SCAN gives double perovskite MoCaBa2O6 (ε_biax = -3% in the (001) plane) a calculated band gap of 2.47 eV.
r2SCANh predicts that the indium scandium oxide InScO3 [P63/mmc, no. 194] has a calculated band gap of 3.54 eV.
rVV10 predicts that ordered MoS0.25Se1.75 [Pm, no. 6] ([100] axis strained uniaxially by +1%) has a calculated band gap of 0.73 eV.
PBEsol predicts that ordered MgGa0.5Al1.5O4 [Cm, no. 8] ([010] axis strained uniaxially by +1.2%) has a calculated band gap of 3.34 eV.